DFT results

According to r2SCAN molecular dynamics, the recoil ejection of Cu from the surface of initially bare Cu(111), then modified (added O: 4.6 per nm²) (kick along the outward normal to the Cu atom, which has 9 Cu-Cu and 1 Cu-O bonds to the surface and lies 1.10 Å below the highest atom, 0.66 nm² cell at 0 K, one trajectory after a recoil of 6.947 eV) has a net upward shift of the copper atom 13.01 fs into the trajectory of 0.58 Å, a net upward shift of the copper atom 23.59 fs into the trajectory of 1.03 Å, a net upward shift of the copper atom 36.99 fs into the trajectory of 1.56 Å, a net upward shift of the copper atom 49.1 fs into the trajectory of 2.00 Å, a net upward shift of the copper atom 65.36 fs into the trajectory of 2.54 Å and a net upward shift of the copper atom 83.3 fs into the trajectory of 3.05 Å.